Crystal & Symmetry & System & Theory & Remark & Result \\
\hline
rutile TiO2 with 1 Y for Ti and 1 interstitial Li in 16 formula units & - & lowest arrangement found, stress-free, space group P1, the ideal rutile cell's axes a ≤ b & PBEsol on r²SCAN+rVV10 geometries & not checked against measurements; the rutile cell can't hold a distortion that may lower it & avg. Ti Born effective charge (BEC, aa component) 5.79 e; average Born dynamical charge of Ti along b 5.89 e; average dynamical effective charge of titanium in the c direction 7.20 e; avg. Y Born effective charge (BEC, aa component) 4.25 e; average Born dynamical charge of Y along b 4.32 e; average dynamical effective charge of yttrium in the c direction 4.84 e \\
cubic AsB & F$\bar{4}$3m & sheared along [11$\bar{2}$] on the (111) plane with hydrostatic pressure held at 8 GPa, remaining stresses relaxed, stress and strain referenced to the hydrostatically compressed crystal & r2SCAN meta-GGA & - & length of the most stretched B–As bond at 17.5% shear strain 2.083 Å; length of the most stretched B–As bond at 21% shear strain 2.091 Å; length of the most stretched B–As bond at 24.5% shear strain 2.099 Å; length of the most stretched B–As bond at 28% shear strain 2.107 Å; length of the most stretched B–As bond at 31.5% shear strain 2.117 Å; length of the most stretched B–As bond at 35% shear strain 2.128 Å \\
interstitial H near the interface of amorphous SiO2 on β-Ga2O3(010) & - & 0.0 Å into the β-Ga2O3 from interface 2, bonded to 1 O at charge +1, bonded to 1 Ga at charge -1 & HSE06 hybrid DFT & one site in one model; the H stays a proton, with its electrons on the stack's own atoms & net spin moment, q = 0 1 μB; shortest bond length of the H atom, to O, charge state 0 1.041 Å; partial charge of the hydrogen atom from intrinsic atomic orbitals, charge state 0 0.39 e; largest Hirshfeld-projected spin on any one atom, an Ga atom, charge state 0 0.56 μB \\
uncovered Pt(111) surface & - & reaction Si2H6 → SiH3* + SiH3* (dissociative adsorption), surface supercell of 1.07 nm² & r²SCAN+rVV10 & this method missed its lab check on barriers; no saddle was found & activation barrier from the start of the path 0.00 eV \\
alpha-Al$_2$O$_3$ & R$\bar{3}$c & Mg–N defect pair (MgAl–NO), charge +2, atom: Mg with 5 O at 1.87 to 2.13 Å and 1 N at 2.13 Å, part of the defect & HSE06 ΔSCF on r²SCAN geometries & such values missed their lab check, which had only other elements; the frozen core may make Mg's shifts 10 to 20% too large & Mg 2p core-level shift with respect to Mg_Al in the -1 charge state 1.81 eV \\
(0001) face of beta-Si$_3$N$_4$ carrying 6.0 NH$_2$ sites and 6.0 NH sites per nm² & - & band of the rock of CH2 bonded to two C (the higher in wavenumber of 2 such; one mode per cell) at the reacting site after the step Ru(chd)(CO)3 → Ru(chd)(CO)2* + CO (chd = 1,3-cyclohexadiene), simulation cell of 1.5 nm² & DFT (PBEsol) & such values missed their lab check in r2SCAN+rVV10; the product may have lower forms & band position (harmonic approximation) 1001 cm-1 \\
Ir(111), with a quarter layer of O in fcc hollows (2×2) & - & surface Ir atom (bonded to 9 Ir, and to O of the adsorbate; 1.2 Å below the adsorbate-free surface's top heavy atom) beside reacted MoOCl4 (split into Cl3MoO (on Ir and O) and Cl (on Ir)), coverage 0.98 per nm² & PBEsol ΔSCF on r²SCAN+rVV10 geometries & its lab check passed, but had no case like this; other products may be lower & Ir 4f7/2 core-level binding energy relative to E$_F$ (calibrated against one experimental peak) 60.61 eV; E$_B$(Ir 4f7/2) − E$_B$(substrate Ir 4f7/2) -0.20 eV \\
amorphous 5:1:6 indium-gallium-zinc oxide & - & O atom (bonded to 1 In and 3 Zn; to 2 In and 2 Zn without the defect; 1.55 Å from the defect) at an O vacancy with one H 3.3 Å away (charge -1; as H on metal; the missing O was bonded to 2 In and 2 Zn; the metals nearest to the vacant site are In at 1.6 Å, Zn at 1.8 Å, Zn at 2.0 Å, Zn at 2.3 Å and Zn at 3.6 Å) & r2SCAN meta-GGA & such values missed their lab check; a learned potential made the glass; it may ionize in a larger cell; metals trap two of the electrons, and in HSE06 such forms are almost never as stable as charge +1 & ¹⁷O quadrupolar coupling constant C_Q -2.12 MHz; electric field gradient asymmetry parameter 0.57 \\
gaseous TeH(NMe2) & - & name: (dimethylamido)hydridotellurium & binary-encounter-Bethe (BEB) theory on G0W0 levels//ωB97X-D3(BJ) & not checked against measurements & Maxwellian electron-impact ionization rate coefficient at T$_e$ = 2 eV 8.7e-16 m³/s; Maxwellian electron-impact ionization rate coefficient at T$_e$ = 3 eV 5.3e-15 m³/s; Maxwellian electron-impact ionization rate coefficient at T$_e$ = 5 eV 2.7e-14 m³/s; Maxwellian electron-impact ionization rate coefficient at T$_e$ = 10 eV 1.2e-13 m³/s \\
HfO2 & Pca21 & Ti on Hf's site next to interstitial H, charge 0, spin 1/2, about C1 symmetry, nucleus: Hf with 7 O at 2.03 to 2.23 Å, 3.89 Å from the atom with the most spin & DD-PBE0 on HSE06 geometries & the electron may be partly the host's own & net unpaired spin inside the atomic Voronoi polyhedron 0.003 electrons \\
GaN & - & In–H defect pair (In$_{Ga}$–H$_{i}$), charge-state-specific ground-state geometry & r2SCAN meta-GGA & not checked against measurements & minimum principal component of the elastic dipole tensor, charge state -1, Fermi level at the valence band maximum (positive for expansion) 11.3 eV; P$_2$ (principal elastic dipole components ordered P$_1$ ≤ P$_2$ ≤ P$_3$, positive = expansive), q = -1, E$_F$ = E$_{VBM}$ 12.2 eV; largest principal value of the elastic dipole tensor in charge state -1 with the Fermi level at the VBM (positive for lattice expansion) 17.7 eV \\
ordered Hf$_{0.5}$Zr$_{0.5}$O$_2$ & Pc & Sr–H defect pair (Sr$_{Hf}$–H$_{i}$), polar orthorhombic phase, Hf and Zr in alternate (001) planes, charge 0, spin 1/2, about C1 symmetry, nucleus: Zr with 7 O at 2.02 to 2.29 Å, 4.02 Å from the atom with the most spin & r²SCAN on HSE06 geometries & this charge is never the stable one; the isotropic part lacks core polarization; in a test radical the isotropic part was over 25% off the all-electron value & b(⁹¹Zr) (axial hf coupling, A∥ = a + 2b) -5.53 MHz \\